Simulation summary

Calculations on the point defect V_O× (next to 2 Nb and 1 Ti) in TiNbO₄ [Cmmm] (24-atom supercell, referenced to the pure elements) with SevenNet-0 (machine-learned potential) yield a formation enthalpy of 4.77 eV. With PBE, we obtain for the TiWO₅(1 0 0) surface [Pmn2₁] (7.6 Å slab) an average nearest-neighbor distance ⟨dNN⟩ of 1.779 Å, a height difference between the highest and lowest nuclei in the film of 6.503 Å and a min. internuclear distance of 1.699 Å.